Simulation summary

Within a mean-field microkinetic model on rev-vdW-DF2 (worse than guessing on published processes), thermally activated (plasma-free) ALD of Ti5Si3 on Ti5Si3(0001) exposing both Si and Ti, half-cycles in the order TiCl4, Si2H6 (doses: 10 Pa for 2 s then 100 Pa for 10 s, with 5 s purges) (remark: this model missed its lab check; some by-products' volatility is assumed; by-products leave only because the model's crowding weakens their binding; self-limited growth, off the film's composition) is found to have a net Si growth per cycle (400 °C) of 4.0 atoms/nm² and a net Ti growth per cycle (400 °C) of 2.0 atoms/nm².